First-principles data

compound; symmetry; case; functional; remark; result
Zn2SnSiBiAs3; P1, No. 1; -; HISS+SOC; -; electron effective mass m* 0.07 mₑ
GaAl2Zn3Y6; Immm, No. 71; -; HSE06; -; atomic volume 23.1 Å^3/atom
Zn5MgO6; P-3m1, No. 164; -; PBEsol; -; compression modulus 182 GPa
B2Al4P5As; P3m1, No. 156; -; HSE06; -; softest optical mode frequency at q = 0 (negative if unstable) 62.09 1/cm
WGe5C6; C222, No. 21; -; r²SCAN+SOC; -; mean density of states in a window of roughly ±0.4 eV centred on EF 0.303 states/eV per atom
Ga2HfMg; P4/mmm, No. 123; -; LAK; -; formation energy per atom -0.33 eV per atom
Na2MgPbSe4; I-4; at 1 GPa; BEEF-vdW; -; atomic volume 30.3 Å^3/atom
Kr; Pm-3n, No. 223; P = 6 GPa; CHGNet 0.3.0+D3(BJ) (machine-learned potential); -; atomic volume 26.1 Å^3/atom
ZnGeO3; R-3; on the lattice of ZnSnO3; PBEsol; -; calculated lowest direct band-gap energy E_dir 1.113 eV
Ga2Al3NPAs3; Cm, No. 8; -; LDA; -; "hole eff. mass (directional harmonic avg.) 0.387 mₑ; ΔH_mix relative to Ga5NPAs3 (Cm) and Al5NPAs3 (Cm) 44.70 meV/atom"
Zr2S3Se; C2/m; -; vdW-DF-C09; -; hole eff. mass (directional harmonic avg.) 0.321 mₑ
Ag2GaBO4; I-4; -; PBEsol; -; "single-crystal elastic constant C33 165.9 GPa; single-crystal elastic constant C44 18.45 GPa; VRH Poisson's ratio 0.424; longitudinal sound velocity vl (polycrystalline) 5.253 km/s; S-wave velocity of the polycrystalline material 1.905 km/s; Debye temperature ΘD from the average sound velocity 288.5 K"
defect chalcopyrite ZnGa2Te4; I-4; -; PBEsol; -; formation energy per atom -0.33 eV per atom
AlZnCuCa; R3m, No. 160; -; PBEsol; -; "ρ0λ averaged over transport directions 12.72 10⁻¹⁶ Ω m²; in-plane ρ0 × λ (⊥ c) 10.59 10⁻¹⁶ Ω m²; bulk resistivity × MFP, c direction 21.35 10⁻¹⁶ Ω m²; VRH Poisson's ratio 0.246; longitudinal sound velocity vl (polycrystalline) 4.995 km/s; S-wave velocity of the polycrystalline material 2.900 km/s"
InY2C; R-3m, No. 166; -; PBEsol; without LO-TO splitting; highest phonon wavenumber at q = 0 (without LO–TO splitting) 423 1/cm
LaAu2AgGa2; P-3m1; -; r²SCAN+D3(BJ)+SOC; -; formation energy per atom -0.58 eV per atom